formula & case & functional & remark & nuclear quadrupole interaction constant C_Q(¹¹⁵In) [MHz] \\
\hline
InGaZnO$_{4}$ in a low-density amorphous state at 4.75 g/cm³ & In atom (bonded to 6 O at 2.11 to 2.30 Å), defect-free, melt-quenched sample 2 & LAK on r²SCAN geometries & such values missed their lab check, which had only other elements; a learned potential made the glass & 211 \\